Computed values

* MoSnSe<sub>4</sub>, two-dimensional crystal: WC work function 5.2 eV
* cubic Cs<sub>2</sub>NaScBr<sub>6</sub> (Fm-3m), at the lattice parameters of Cs<sub>2</sub>NaScI<sub>6</sub>: HSE06 calculated energy band gap 4.6 eV
* monoclinic Ag<sub>3</sub>Cu<sub>2</sub>NiSn<sub>2</sub> (Pm), +3% (001) biaxial strain: PET-OMat-S (machine-learned potential) elastic strain energy 8.944 meV/atom, average in-plane stress (tensile positive) 2.889 GPa
* rhombohedral NaLiTaVO<sub>6</sub> (R3): LDA directionally averaged hole effective mass (harmonic mean) 2.616 m_0
* K3CrF6 (Fm-3m): PET-OMat-S (machine-learned potential) volume per atom 18 A^3/atom
* hexagonal TaNb<sub>4</sub>P<sub>5</sub> (P-6m2): PET-OMat-S (machine-learned potential) heat of formation -1.0 eV/atom
* AlCu (R-3m), +2.4% uniaxial strain along [0001], other dimensions held: PW91 average DOS within approximately ±0.2 eV of the Fermi level 0.305 states/eV per atom, Fermi velocity averaged over the Fermi surface 9.649 10⁵ m/s, elastic strain energy 6.296 meV/atom, σ (uniaxial, tension positive) 5.746 GPa
* cubic FePb<sub>2</sub>TaO<sub>6</sub> (Fm-3m): LDA (remark: doubtful: it includes the strain energy of another functional's geometry) heat of formation -2.1 eV/atom
* tetragonal Ba<sub>2</sub>ScSbO<sub>6</sub> (P4/mmm), P4/mmm site ordering, fraction of unlike pairs = 67%: AM05 (remark: doubtful: it includes the strain energy of another functional's geometry) energy relative to the ordered Fm-3m structure 36.79 meV/atom
* hexagonal ScRuP (P-62m), +1% (0001) biaxial strain: PET-OMAD-S (machine-learned potential) elastic strain energy 2.974 meV/atom, average in-plane stress (tensile positive) 3.187 GPa
* monoclinic In<sub>2</sub>GeSiO<sub>7</sub> (Cm): r2SCAN directionally averaged hole effective mass (harmonic mean) 1.905 m_0
* rhombohedral Al<sub>2</sub>PSb (R3m), at 2 GPa: HSE06@PBE calculated smallest direct gap 1.149 eV